First-principles data

Nb₄O₅ (P4₂/nmc, no. 137), vanadium substitutional on Nb, 1/16 substitution by PET-MAD-S 1.6 (machine-learned potential) -> substitution energy 0.67 eV
ZrTaCo4 (F-43m), neutral Ta-on-Zr antisite, 24-atom cell by PBEsol+DMFT -> largest lasting moment of a d shell in the paramagnet 0.353 μB, largest instantaneous moment of a d shell 1.512 μB
ordered Fe₂Ga₀.₅Al₂.₅ (P4/mmm, no. 123), Li substitutional on Ga, 1/4 substitution by PET-OMat-S (machine-learned potential) -> substitution energy -0.80 eV
NbZrNO₃ (P2₁, no. 4) by WC -> calculated smallest direct gap 2.574 eV
Nb8Fe (Fmmm), (001) surface, 13.6 Å film by r²SCAN -> density of states within about 0.2 eV of the Fermi level 1.070 states/eV per atom
GaSnF₅ (C2/c, no. 15) by PBEsol+D3 (remark: doubtful: it includes the strain energy of another functional's geometry) -> formation energy -2.54 eV/atom
Zr2Ge (I4/mcm) by PBEsol -> density of states within about 0.4 eV of the Fermi level 0.580 states/eV per atom
CoAuO₂ (11-20) (R-3m, no. 166), 7.2 Å thick film by r²SCAN -> mean distance to the nearest neighbour 1.922 Å, distance between the film's outermost nuclei 5.772 Å, shortest distance between two atoms 1.841 Å
PdRh₅ (1 1 0) (P4/mmm, no. 123), 3.8 Å thick film by HSE06 -> work function 5.06 eV
IrSc₆Sb₂ (P-62m, no. 189) by HSE12 -> density of states within about 0.2 eV of the Fermi level 0.691 states/eV per atom
ordered W₂.₅Mo₀.₅Al (P-4m2, no. 115), Ge substitutional on Al, 1/8 substitution by r²SCAN -> density of states within about 0.4 eV of the Fermi level 0.398 states/eV per atom
AuV₂ (Fmmm, no. 69) by r²SCAN -> lattice constant a 3.300 Å, lattice constant b 4.142 Å, lattice constant c 12.81 Å, density 11.33 g/cm³, mean distance to the nearest neighbour 2.583 Å, mean distance from V to its 12 nearest neighbours 2.751 Å
InZn₂Rh₈Sc₄Ge (C2/m, no. 12) by SG4 -> density of states within about 0.4 eV of the Fermi level 0.273 states/eV per atom
USi₃ (Pm-3m, no. 221) by r²SCAN -> lattice constant a 4.007 Å [experiment: a = 4.035 Å (Cu3Au type)]
1T-PtSe₂ (P-3m1, no. 164), Ru substitutional on Pt, 1/9 substitution by LDA -> density of states within about 0.4 eV of the Fermi level 0.312 states/eV per atom
PtIrBa₆ (11-20) (R-3, no. 148), 7.6 Å thick film by optB88-vdW -> work function 2.38 eV
OsMgO₄ (0 1 0) (Cmmm, no. 65), 9.7 Å thick film by HSE06 (remark: doubtful: it includes the strain energy of another functional's geometry) -> surface energy 0.77 J/m2
CdSiSb2 (I-42d) by SevenNet-l3i5 (machine-learned potential) -> volume 31.4 Å³/atom
InCu₂Ba (11-20) (R-3m, no. 166), 6.7 Å thick film by PET-OMat-S (machine-learned potential) -> surface energy 0.66 J/m2
Zn₂GeO₄ (R-3, no. 148), Bi substitutional on Ge, 1/6 substitution by HSE06 (remark: doubtful) -> calculated widest gap near the Fermi level 1.303 eV [experiment: undoped Zn2GeO4 (willemite, R-3): band gap = 4.6 eV]
LaBaNO (11-20) (R3m, no. 160), 7.5 Å thick film by PBEsol -> electron affinity 1.15 eV
AlGa₃In₂As₆ (Pmm2, no. 25), neutral antisite In on the Al sublattice, 48-atom simulation cell by r2SCAN+rVV10 -> calculated widest gap near the Fermi level 0.598 eV, calculated gap between filled and empty levels 0.598 eV
Zn₃Cu₂Sc₂ (1 0 0) (C2/m, no. 12), 12.5 Å thick film by HSE06 -> density of states within about 0.2 eV of the Fermi level 0.500 states/eV per atom
Ti8GaC4 (C2/m), Mn substituting for Ti (site 2 of 2), 1 in 16 by r2SCAN-L -> density of states within about 0.4 eV of the Fermi level 0.626 states/eV per atom